amorphous InGaZnO4 (a-InGaZnO4), O atom (neighbours Ga at 1.88 Å (which has 5 O), Zn at 1.93 Å (5 O), In at 2.13 Å (6 O)), no defects, quench #7 by r2SCAN ΔSCF (remark: not checked against measurements; a learned potential made the glass) => O 1s XPS binding energy shift vs. the mean over O atoms in the defect-free film -0.95 eV